Calculated properties

At the LAK ΔSCF on r²SCAN geometries level, underdense amorphous InGaZnO4 of density 5.24 g/cm³ (pristine structure from quench run 6) (remark: such values missed their lab check; a learned potential made the glass) shows a change in the mean binding-energy difference O 1s less In 3d (relative to crystalline In2O3) of 0.22 eV, a change in the mean binding-energy difference O 1s less Ga 2p (relative to crystalline β-Ga2O3) of -0.17 eV and a change in the mean binding-energy difference O 1s less Zn 2p (relative to crystalline ZnO) of -0.39 eV.